Computed values

| formula | symmetry | expt. | theory | result |
|---|---|---|---|---|
| triclinic C$_{12}$H$_{10}$BrN$_3$O$_2$S | No. 2 | - | r²SCAN+rVV10 shifted to the HSE06 gap | refractive index at 589 nm at 50° to the c axis 1.59; RI at 589 nm (vibration direction 19° from b) 2.07; refractive index at 589 nm for light polarized at 29° to a 2.61 |
| TlScP2Se7 | C2 | - | r²SCAN+rVV10 shifted to the HSE06 gap | refractive index at 589 nm for light polarized nearly perpendicular to the ab plane 2.82; refractive index at 589 nm for light polarized along b 2.82; refractive index at 589 nm for light polarized at 3° to a 3.05 |
| monoclinic Si | No. 11 | Si (Fd-3m): refractive index 3.42 (infrared) | r²SCAN shifted to the HSE06 gap | 589 nm index of refraction with vibration direction approximately normal to (100) 3.75; refractive index at 589 nm for light polarized along b 3.76; refractive index at 589 nm at 5° to the c axis 4.04 |
| RbIF2 | R-3m | - | r²SCAN shifted to the HSE06 gap | RI at 589 nm (polarization ⊥ c) 1.52; refractive index n$_c$ at 589 nm 1.76 |
| ErTb2N3 | P-3m1 | - | r²SCAN shifted to the HSE06 gap | RI at 589 nm (polarization ⊥ c) 2.92; refractive index n$_c$ at 589 nm 2.91 |
| orthorhombic SrLaGa$_3$O$_7$ | No. 35 | SrLaGa3O7 (melilite, P-421m): refractive index 1.82 (single crystal, at 633 nm, Pr-doped) | r²SCAN shifted to the HSE06 gap | n (E ∥ a, λ = 589 nm) 1.84; refractive index at 589 nm for light polarized along b 1.80; refractive index n$_c$ at 589 nm 1.85 |
| Si(NH3)2F4 | P21/c | - | r²SCAN+rVV10 shifted to the HSE06 gap | refractive index at 589 nm at 36° to the c axis 1.41; refractive index at 589 nm for light polarized at 29° to a 1.43; refractive index at 589 nm for light polarized along b 1.43 |
| monoclinic SrMnTi(PO$_4$)$_3$ | No. 9 | - | r²SCAN+U shifted to the HSE06 gap | refractive index at 589 nm for light polarized at 7° to a 1.81; refractive index at 589 nm for light polarized along b 1.85; refractive index at 589 nm for light polarized nearly perpendicular to the ab plane 1.87 |
| monoclinic CdAu$_2$F$_{12}$ | No. 15 | - | r²SCAN shifted to the HSE06 gap | refractive index n$_c$ at 589 nm 1.79; refractive index at 589 nm for light polarized along b 1.79; refractive index at 589 nm normal to the bc plane 1.81 |
| monoclinic CaPu$_2$B$_{10}$O$_{19}$ | No. 5 | - | r²SCAN shifted to the HSE06 gap | refractive index at 589 nm for light polarized along b 1.67; refractive index at 589 nm for light polarized at 39° to a 1.67; refractive index at 589 nm at 40° to the c axis 1.71 |
| Pr3NS3 | Pnma | - | r²SCAN shifted to the HSE06 gap | n (E ∥ a, λ = 589 nm) 2.75; refractive index at 589 nm for light polarized along b 2.75; refractive index n$_c$ at 589 nm 2.74 |
| RbPaTe2Cl | P21/m | - | r²SCAN+rVV10 shifted to the HSE06 gap | refractive index at 589 nm for light polarized at 3° to a 2.11; refractive index at 589 nm for light polarized nearly perpendicular to the ab plane 2.28; refractive index at 589 nm for light polarized along b 2.49 |
| trigonal NaTlPuCl$_6$ | No. 163 | - | r²SCAN+rVV10 shifted to the HSE06 gap | RI at 589 nm (polarization ⊥ c) 1.99; refractive index n$_c$ at 589 nm 2.00 |
| Cs2SrPaSe4 | P2/m | - | r²SCAN+rVV10 shifted to the HSE06 gap | refractive index at 589 nm at 42° to the c axis 2.14; refractive index at 589 nm for light polarized along b 2.22; refractive index at 589 nm for light polarized at 25° to a 2.25 |
| orthorhombic Li$_2$SiSe$_3$ | No. 36 | - | r²SCAN shifted to the HSE06 gap | n (E ∥ a, λ = 589 nm) 2.31; refractive index at 589 nm for light polarized along b 2.26; refractive index n$_c$ at 589 nm 2.36 |
| monoclinic CsAu(N$_3$)$_4$ | No. 15 | - | r²SCAN shifted to the HSE06 gap | refractive index at 589 nm at 35° to the c axis 1.52; refractive index at 589 nm for light polarized along b 2.38; refractive index at 589 nm for light polarized at 32° to a 2.48 |